{"formula": "CdI2-type hafnium disulfide", "case": "-1.5% biaxial strain in the (0001) plane", "xc": "PBE+D3(BJ)", "volume [Å³ per atom]": 21.0}
{"formula": "β-MnAu", "experimental value": "MnAu (CsCl type, tetragonally distorted at room temperature, P4/mmm): ordered moment 4.6 μB (for Mn, extrapolated to 0 K)", "xc": "DFT (LDA)", "density of states within about 0.4 eV of the Fermi level [states/eV per atom]": 0.639, "largest spin moment on one atom [μB]": 3.532}